{"compound": "Pb2TiSnO6", "space_group": "P4/mmm", "method": "DD-r2SCANH", "calculated lowest direct bandgap [eV]": 3.204}